{"formula": "Hf0.5Zr0.5O2 in the polar orthorhombic Pca2_1 structure with Al replacing 12.5% and Ti replacing 6.25% of the cations, charge-balanced by vacancies on 3.12% of the O sites", "case": "zero pressure, one Hf13Zr13Al4Ti2O62 SQS", "xc": "LDA", "remark": "not checked against measurements; a more distorted form of the stress-free polar phase is lower; uncertain, as one strain is very soft", "Hill-averaged bulk modulus [GPa]": 147, "modulus of rigidity (Hill average) [GPa]": 75}
{"formula": "free-standing ZrO2 slab (parent phase: polar orthorhombic Pca21, orientation: (111), cation layers: 3)", "case": "[001] polar axis, 1×2 in-plane supercell, 1 extra O²⁻ on the positive surface and 1 missing from the negative surface per 92 Å²", "xc": "HSE06 on r2SCAN+rVV10 geometries", "remark": "not checked against measurements", "surface energy γ (mean of both faces) [J m⁻²]": 1.17, "energy with respect to the bulk monoclinic (P21/c) phase [meV per cation]": 618.9, "E_rel of the parent crystal (reference: bulk monoclinic P21/c) [meV per cation]": 62.7, "ΔE per added surface charge pair vs. the bare slab (ΔE < 0 is favorable) [eV]": -0.260, "vacuum level on the side the polarization points toward minus that on the opposite side [eV]": 0.15, "ionization potential change ΔI compared with the bare slab (bulk valence band top to vacuum level, both faces averaged) [eV]": -0.14}